Q: What does DFT (r2SCAN) give for ZrBi$_2$ZnO$_6$ (R3) (remark: doubtful: two programs disagree under PBEsol)?
A: The c lattice constant is 14.42 angstrom.

Q: What does DFT (r2SCAN) give for Al$_4$Ag (R$\bar{3}$m) (uniaxially strained by -2% along [11$\bar{2}$0])?
A: The c lattice constant is 34.24 angstrom, the crystal density is 4.455 g/cm^3, the nearest-neighbor distance averaged over all atoms is 2.811 angstrom, the distance from silver to the closest atom in its first coordination shell is 2.812 angstrom, the longest Ag–X distance (X = first-shell neighbor) is 2.871 angstrom and the average transverse strain is 0.679 %.

Q: What does DFT (r2SCAN) give for Ga2CS (I-42d) (-1.2% biaxial strain in the (100) plane) (remark: doubtful: two programs disagree under PBEsol)?
A: The c lattice constant is 9.692 angstrom, the nearest-neighbor distance averaged over all atoms is 2.076 angstrom, the distance from carbon to the closest atom in its first coordination shell is 1.967 angstrom and the longest C–X distance (X = first-shell neighbor) is 1.969 angstrom.

Task: estimate the DFT (r2SCAN) result for In$_3$HfSc$_2$ (P4/mmm) (remark: doubtful: the cells may be in different spin or electronic states, so their differences needn't come from the stated change).
Answer: c lattice constant 13.09 angstrom